compound & symmetry & system & functional & remark & distance between the Co-Co neighbours that the load stretches most (at 42.5% tensile strain) [Å] & distance between the Co-Co neighbours that the load stretches most (at 45% tensile strain) [Å] & distance between the Co-Co neighbours that the load stretches most (at 47.5% tensile strain) [Å] & distance between the Co-Co neighbours that the load stretches most (at 50% tensile strain) [Å] & distance between the Co-Co neighbours that the load stretches most (at 52.5% tensile strain) [Å] & distance between the Co-Co neighbours that the load stretches most (at 55% tensile strain) [Å] \\
\hline
AlCo & Pm$\bar{3}$m & under a constant hydrostatic pressure of 4 GPa, in tension along [100], other stresses relaxed, stress and strain counted from the hydrostatic state & r²SCAN & run without spin, though a magnetic state lies lower at the highest stress; past the first instability in r2SCAN & 3.993 & 4.063 & 4.133 & 4.203 & 4.273 & 4.343 \\